At the PBEsol ΔSCF on r2SCAN geometries level, a Ti interstitial defect (Ti$_\text{i}$) in 4H-SiC (4H polytype, charge +4, atom: Ti with 6 C at 1.97 to 2.44 Å and 6 Si at 2.33 to 2.48 Å, part of the defect) (remark: such values missed their lab check, which had only other elements; less sure, as charge may have moved towards the hole) shows a core-level Ti 2p binding-energy shift (relative to Ti on Si's site at charge 0) of 1.66 eV. According to PBEsol ΔSCF on r2SCAN geometries, a Ti–Sc defect pair (Ti$_\text{Hf}$–Sc$_\text{Hf}$) in monoclinic HfO$_{2}$ (charge -1, atom: Ti with 7 O at 1.83 to 2.34 Å, part of the defect) (remark: such values missed their lab check, which had only other elements) has a core-level Ti 2p binding-energy shift (relative to Ti on Hf's site at charge 0) of -0.29 eV. According to PBEsol ΔSCF on r2SCAN geometries, a Ti atom (bonded to 5 N at 2.02 to 2.19 Å and 1 Cl at 2.54 Å; bonded to the added Cl; in the electrode's outer plane) at Cl on O's site (2.3 Å into the monoclinic ZrO2(010) from the electrode's outer plane) in a stack of m-ZrO$_{2}$(010) with TiN(001) top and bottom electrodes (remark: atoms' shifts narrowly missed their lab check; one small model of the interface; the stack has a lower, rebuilt form; includes a wider rearrangement of the stack; the stack's own moments are left out) has a core-level Ti 2p binding-energy shift (relative to the same atom without the defect) of -0.18 eV, an initial-state part of the Ti 2p shift (relative to the same atom without the defect) of -0.19 eV and a final-state (screening) part of the Ti 2p shift (relative to the same atom without the defect) of 0.01 eV.